With HSE06 hybrid DFT, we obtain for zinc incorporated on the aluminum sublattice in Ag₇Al (#123) (1 in 4) a substitution energy of 0.01 eV.
With r2SCAN+D3(BJ), we obtain for hafnium incorporated on the tungsten sublattice (next to 11 Pd and 1 W) in W₃Pd₁₃ (#38) (1 in 6) a substitution energy of -2.89 eV.
Calculations on K substituting for Ba in BaMgLa2O5 (Immm) (1 in 5) with MS1 (remark: doubtful: it includes the strain energy of another functional's geometry) yield a substitution energy of 3.79 eV.
With HSE06 hybrid DFT, we obtain for copper incorporated on the nickel sublattice (next to 8 Ni and 5 Si) in IrNi₃Si₂ (#26) (1 in 12) a substitution energy of 0.63 eV.
With MACE-MPA-0 (machine-learned potential), we obtain for nickel incorporated on the aluminum sublattice in LaGa₆Al (#123) (1 in 4) a substitution energy of -1.13 eV.
Calculations on boron incorporated on the selenium sublattice (site 1 of 2) in gallium selenide (#187) (1 in 16) with HSE06+D3(BJ) (remark: doubtful: it includes the strain energy of another functional's geometry) yield a substitution energy of 4.68 eV.
With DFT (PBEsol), we obtain for Si substituting for P in Cu3PS4 (I-42m) (1 in 4) a substitution energy of -1.21 eV.
Calculations on Sc substituting for Ge in FeGe2 (I4/mcm) (1 in 16) with r2SCAN+rVV10 yield a substitution energy of -1.48 eV.
Calculations on palladium incorporated on the silver sublattice in Au₅Ag (#65) (1 in 6) with BEEF-vdW (remark: doubtful: it includes the strain energy of another functional's geometry) yield a substitution energy of -0.22 eV.
With optB86b-vdW, we obtain for Sn substituting for Sb (site 2 of 2) in CsNaMg2Sb2 (P4mm) (1 in 8) (remark: doubtful: it includes the strain energy of another functional's geometry) a substitution energy of 1.34 eV.
With HSE06 hybrid DFT, we obtain for strontium incorporated on the niobium sublattice in D022 NbPd₃ (1 in 9) a substitution energy of 0.70 eV.
Calculations on tin incorporated on the bismuth sublattice in Ca₂BiSbO₆ (#146) (1 in 4) with DFT (PBEsol) yield a substitution energy of 0.11 eV.
Calculations on Ru substituting for Zr (12-fold site) in Zr5Te4 (I4/m) (1 in 15) with MACE-MPA-0 (machine-learned potential) yield a substitution energy of 1.45 eV.
With r2SCAN+rVV10, we obtain for tellurium incorporated on the bismuth sublattice in R-phase bismuth ferrite (1 in 6) a substitution energy of 2.10 eV.
With r2SCAN+SOC, we obtain for arsenic incorporated on the selenium sublattice (next to 4 Zn) in ordered Cd₀.₁₂₅Zn₀.₈₇₅S₀.₇₅Se₀.₂₅ (#1) (1 in 4) (remark: doubtful: it includes the strain energy of another functional's geometry) a substitution energy of 2.23 eV.
Calculations on Ge substituting for Sb in CaCu2Sb2O4Se2 (C2/m) (1 in 8) with rVV10 yield a substitution energy of 0.57 eV.
With r2SCAN meta-GGA, we obtain for niobium incorporated on the molybdenum sublattice in MoNi₅ (#216) (1 in 4) a substitution energy of -1.50 eV.
With MACE-MPA-0 (machine-learned potential), we obtain for a substitutional gallium dopant (site 6 of 9) in silicon (#11) (1 in 36) a substitution energy of 0.25 eV.
With PET-OMat-S (machine-learned potential), we obtain for iron incorporated on the ruthenium sublattice in Sc₃RuAl₂ (#123) (1 in 4) a substitution energy of 1.09 eV.
With HSE06 hybrid DFT, we obtain for cadmium incorporated on the palladium sublattice (5-fold site) in La₂Pd₃TiGe₄ (#21) (1 in 9) a substitution energy of 1.74 eV.
Calculations on tin incorporated on the thallium sublattice (site 2 of 2) in CoTl₂GeO₆ (#146) (1 in 8) with HSE06 hybrid DFT (remark: doubtful: it includes the strain energy of another functional's geometry) yield a substitution energy of -2.13 eV.
With HSE06 hybrid DFT, we obtain for Co substituting for Ni in ZrNiSi2 (Cmcm) (1 in 8) a substitution energy of 0.46 eV.
With SevenNet-l3i5 (machine-learned potential), we obtain for lithium incorporated on the magnesium sublattice in MgCe₂Si₂ (#127) (1 in 6) a substitution energy of 0.36 eV.
Calculations on N substituting for O in LiH2OCl (Pmma) (1 in 8) with SevenNet-l3i5 (machine-learned potential) yield a substitution energy of 4.20 eV.